{"compound": "tetragonal CaCo2BP(100) surface", "space_group": "I4mm", "system": "5.4 Å film", "method": "v2-sregTM", "average DOS within approximately ±0.2 eV of the Fermi level [states/eV per atom]": 0.576}
{"compound": "PtCuAl", "system": "(110) thin film, about 8 Å thick", "method": "DFT-LDA", "average DOS within approximately ±0.2 eV of the Fermi level [states/eV per atom]": 0.382}
{"compound": "orthorhombic DyNiSi2(001) surface", "space_group": "Cmcm", "system": "3.9 Å film", "method": "GGA-PBEsol", "remark": "not the ground state; doubtful", "average DOS within approximately ±0.2 eV of the Fermi level [states/eV per atom]": 2.511}
{"compound": "trigonal Ca2NiC2", "space_group": "P-3m1", "method": "vdW-DF-C09", "average DOS within approximately ±0.2 eV of the Fermi level [states/eV per atom]": 0.527}
{"compound": "tetragonal CaMnFeGe2", "space_group": "I-4m2", "method": "r²SCAN", "average DOS within approximately ±0.2 eV of the Fermi level [states/eV per atom]": 0.425, "spin polarization P close to the Fermi level [%]": -1.81, "largest atomic spin magnetic moment [μ_B]": 2.854}
{"compound": "hexagonal Co3Ni2Ag(11-20) surface", "space_group": "P-6m2", "system": "6.4 Å film", "method": "r²SCAN", "average DOS within approximately ±0.2 eV of the Fermi level [states/eV per atom]": 0.845, "spin polarization P close to the Fermi level [%]": -61.18, "largest atomic spin magnetic moment [μ_B]": 2.142}
{"compound": "trigonal Pt3Pd2Cu", "space_group": "P-3m1", "method": "HSE", "average DOS within approximately ±0.2 eV of the Fermi level [states/eV per atom]": 0.951}
{"compound": "monoclinic Pd3Cu7(100) surface", "space_group": "C2/m", "system": "12.9 Å film", "method": "r²SCAN", "average DOS within approximately ±0.2 eV of the Fermi level [states/eV per atom]": 0.288}
{"compound": "rhombohedral NaZrS2(11-20) surface", "space_group": "R-3m", "system": "9.1 Å film", "method": "r²SCAN", "average DOS within approximately ±0.2 eV of the Fermi level [states/eV per atom]": 0.254}
{"compound": "rhombohedral NiAuSn6(10-10) surface", "space_group": "R-3", "system": "9.2 Å film", "method": "TM", "average DOS within approximately ±0.2 eV of the Fermi level [states/eV per atom]": 0.429}
{"compound": "tetragonal Hf8Sn(100) surface", "space_group": "I4/mmm", "system": "9.5 Å film", "method": "HISS", "remark": "doubtful", "average DOS within approximately ±0.2 eV of the Fermi level [states/eV per atom]": 0.760}
{"compound": "cubic Cu3Sn(111) surface", "space_group": "Pm-3m", "system": "11.0 Å film", "method": "r²SCAN", "remark": "doubtful", "average DOS within approximately ±0.2 eV of the Fermi level [states/eV per atom]": 0.325}
{"compound": "PdAuAg", "system": "(100) thin film, about 9 Å thick (on the ordered crystal's own axes), with Cd for the outermost Ag", "method": "TASK", "average DOS within approximately ±0.2 eV of the Fermi level [states/eV per atom]": 0.326}
{"compound": "LaYBC2", "space_group": "I4mm", "method": "r2SCAN+SOC", "average DOS within approximately ±0.2 eV of the Fermi level [states/eV per atom]": 0.287}
{"compound": "tetragonal Nb5VW4", "space_group": "P4/mmm", "method": "rev-vdW-DF2", "average DOS within approximately ±0.2 eV of the Fermi level [states/eV per atom]": 0.850}
{"compound": "Hf2TiN", "space_group": "Immm", "system": "(010) surface, 4.1 Å film", "method": "r2SCAN+SOC", "average DOS within approximately ±0.2 eV of the Fermi level [states/eV per atom]": 0.551}